DFT results

DFT-r2SCAN predicts that Sr on Zr's site next to Ti on Zr's site in monoclinic ZrO2 in P21/c (charge -2) (remark: such values missed their lab check) has an initial-state O 1s binding-energy shift from the perfect crystal (one atom 0.9 Å from the defect's centre) of -0.21 eV, an initial-state O 1s binding-energy shift from the perfect crystal (one atom 2.2 Å from the defect's centre) of -0.06 eV, an initial-state O 1s binding-energy shift from the perfect crystal (one atom 2.4 Å from the defect's centre) of 0.02 eV, an initial-state O 1s binding-energy shift from the perfect crystal (one atom 2.6 Å from the defect's centre) of -0.65 eV, an initial-state O 1s binding-energy shift from the perfect crystal (one atom 3.1 Å from the defect's centre, the lower in value of 2 sorts there) of -0.54 eV and an initial-state O 1s binding-energy shift from the perfect crystal (one atom 3.1 Å from the defect's centre, the higher in value of 2 sorts there) of -0.34 eV.
harmonic transition-state theory on r2SCAN+rVV10//rev-vdW-DF2 predicts that the elementary step Si(CH₃)(CHCH₂)* → SiCH₃* + CH₂CH* over Al/Cu-terminated CuAl₂(101) (θ phase) (remark: the same calculation in rev-vdW-DF2 missed its lab check on barriers; the surface itself rearranges) has a log10 of the forward rate constant in s⁻¹ (200 °C) of 6.3, a log10 of the forward rate constant in s⁻¹ (300 °C) of 7.5, a log10 of the forward rate constant in s⁻¹ (400 °C) of 8.4 and a log10 of the backward rate constant in s⁻¹ (300 °C, per site at unit coverages) of 5.6.
r2SCAN+rVV10 on rev-vdW-DF2 geometries predicts that an ordered monolayer of the sulfonic acid C10H5F17O3S (R-SO3H → RSO3* + H*, R = 1H,1H,2H,2H-perfluorodecyl, H* on a surface anion) on anatase-type TiO₂ with a clean exposed (101) plane (coverage 3.45 molecules nm⁻², 2 per surface cell) (remark: this kind of calculation missed its lab check; such changes were mostly too negative) has a change in work function on coating (the step in the vacuum level, with no band bending) of 0.58 eV.
r2SCAN on HSE06 geometries gives Sn on Hf's site next to Ti on Hf's site in monoclinic HfO2 in P21/c (charge -1, spin 1/2, about C1 symmetry, nucleus: Sn with 6 O at 2.02 to 2.20 Å, part of the defect, 3.18 Å from the atom with the most spin) (remark: the isotropic part lacks core polarization) an isotropic ¹¹⁹Sn hyperfine coupling a of -644 MHz and an axial ¹¹⁹Sn hyperfine coupling b (A∥ = a + 2b) of -1.08 MHz.
B2GP-PLYP-D3(BJ)//ωB97X-D3(BJ) predicts that the gas-phase ion-pair formation e⁻ + BBr3(NHMe2) → BBr3⁻ + HNMe2⁺ + e⁻ (remark: not checked against measurements) has a thermochemical threshold energy at 0 K of 8.80 eV.
optB86b-vdW on r2SCAN geometries predicts that vacancy-mediated tin diffusion in Nb₄N₃ in No. 139 (Nb-site species + V_Nb pair, chemical-potential range cut off by elemental precipitation or spontaneous vacancies, stability against other compounds not imposed) (remark: the same calculation in r2SCAN missed its lab check; diffusion in real samples may be far faster) has an activation energy of diffusion with equilibrium vacancies (Nb-rich) of 4.93 eV and an activation energy of diffusion with equilibrium vacancies (N-rich) of 2.92 eV.
harmonic transition-state theory on r2SCAN+rVV10//rev-vdW-DF2 predicts that the elementary step SiFN(CH₃)₂* → SiN(CH₃)₂* + F* on the Si-terminated ZrSi₂(021) surface, axes c < a < b (remark: the same calculation in rev-vdW-DF2 missed its lab check on barriers; the barrier may be too low, as DFT didn't follow the whole path) has a log10 of the forward rate constant in s⁻¹ (200 °C) of 6.4, a log10 of the forward rate constant in s⁻¹ (300 °C) of 7.6, a log10 of the forward rate constant in s⁻¹ (400 °C) of 8.5 and a log10 of the backward rate constant in s⁻¹ (300 °C, per site at unit coverages) of 3.9.
HSE06 ΔSCF on r2SCAN+rVV10 geometries gives a Cl atom (bonded to 2 La of the surface) of reacted SiHCl3 (split into Cl2HSi (on La and O) and Cl (on La)) on pristine (0001) facet of hexagonal-phase La₂O₃ (adsorbed at an areal density of 0.83/nm²) (remark: not checked against measurements; other products may be lower; a little less sure, as it converged slowly) a core-level Cl 2p3/2 binding-energy shift (relative to Cl bonded to Si in gaseous SiHCl3) of -4.19 eV.